DFT results

## hexagonal Pu2O3(0001) surface, film 11.7 angstroms in thickness
DFT (PBEsol) results
magnetic moment: 2.00 μ_B/atom